Task: estimate the r²SCAN on r²SCAN+rVV10 geometries result for an O atom (in C5MoO5; bonded to C; accepting an H bond from O; one of 4 alike) of the adsorbed product of the step Mo(CO)6 → Mo(CO)5* + CO on hydroxylated α-cristobalite SiO₂(101) (single silanols, 4.9 OH/nm²) (adsorbed at a surface density of 0.61 × 10¹⁴ per cm²) (remark: the product may have lower forms).
Answer: initial-state Bader charge of O (no core hole) -1.18 e, atoms-in-molecules (AIM) charge on O with the core vacancy present and its charge counted -0.71 e, Bader electrons gained by the adsorbate upon core-hole creation (overestimates the charge transfer) 0.07 and spread of the O 1s initial-state shifts across like atoms (highest minus lowest) 0.11 eV